Ru(0001), with a quarter layer of O in hcp hollows (2×2), band of the C-H stretch of CH3 bonded to N (the 3rd highest in wavenumber of 3 such; one mode per cell) at the reacting site after the step Ti(NMe2)4 → Ti(NMe2)3* + NMe2*, 1.0 nm² cell by rev-vdW-DF2 (remark: such values missed their lab check in r2SCAN+rVV10; the product may have lower forms) -> band position (harmonic approximation) 2539 cm⁻¹
clean (111) surface of iridium, band of the antisymmetric Mo-F stretch of F bonded to Ir and Mo (one mode per cell) at the reacting site after the step MoF6 → MoF5* + F*, supercell cross-section 1.0 nm² by PBEsol (remark: such values missed their lab check in r2SCAN+rVV10; the product may have lower forms) -> band position (harmonic approximation) 334 cm⁻¹
clean (111) surface of rhodium, band of the in-plane vibration of H bonded to three Rh (the lower in wavenumber of 2 such; one mode per cell) at the reacting site before the step SiH3* → SiH2* + H* (earlier: SiH4 dissociates at its bond to H), supercell cross-section 1.0 nm² by PBEsol (remark: such values missed their lab check in r2SCAN+rVV10; two H had left the Si atom beforehand, which the equation doesn't show) -> band position (harmonic approximation) 687 cm⁻¹
α-cristobalite SiO2(101) slab bearing 4.9 single silanols (≡Si-OH) per square nanometer of surface, band of the O-H stretch of hydrogen-bonded OH bonded to Si (the lower in wavenumber of 2 such; one mode per cell) at the reacting site after the step O-SiMe3* + SiH2(NEt2)2 → O-SiH2(NEt2)* + SiMe3(NEt2) (earlier: SiMe3(NMe2) binds at O-H and loses NMe2 as HNMe2), supercell cross-section 1.6 nm² by rev-vdW-DF2 (remark: such values missed their lab check in r2SCAN+rVV10; the product may have lower forms) -> band position (harmonic approximation) 2779 cm⁻¹
half a monolayer of O in threefold-hollow sites on Mo(110), 2×1, band of the torsion of CH3 bonded to N (one mode per cell) at the reacting site after the step SiMe3(NMe2) → SiMe3* + NMe2*, supercell cross-section 1.1 nm² by r²SCAN+rVV10 (remark: such values missed their lab check in r2SCAN+rVV10; the product may have lower forms) -> band position (harmonic approximation) 325 cm⁻¹, ω_harm (D in place of H) 289 cm⁻¹
clean (110) surface of tungsten, band of the symmetric W-O stretch of O bonded to C and two W (one mode per cell) at the reacting site after the step Ru(dmbd)(CO)3 → Ru(dmbd)(CO)2* + CO* (dmbd = 2,3-dimethylbutadiene), supercell cross-section 1.1 nm² by rev-vdW-DF2 (remark: such values missed their lab check in r2SCAN+rVV10; the product may have lower forms) -> band position (harmonic approximation) 406 cm⁻¹
rocksalt MgO, defect pair of O-site N and a Mg vacancy, charge +1, Cs symmetry, local vibrational mode: the only one, mainly a stretch of O-N by r2SCAN (remark: its lab check passed, but had no case like this) -> harmonic wavenumber ν̃ 1152 cm⁻¹, harmonic vibrational frequency with the defect's ¹⁴N replaced by ¹⁵N 1131 cm⁻¹, harmonic LVM frequency with one ¹⁶O located 1.32 Å from the defect N replaced by ¹⁸O 1123 cm⁻¹
wurtzite GaN in P63mc, Li on Ga's site next to Mn on Ga's site, charge -1, Cs symmetry, local vibrational mode: the 3rd highest of 7, mostly of atoms other than the defect's Li, in a phonon gap by RPBE at r²SCAN's lattice (remark: its lab check passed, but had no case like this) -> harmonic wavenumber ν̃ 500 cm⁻¹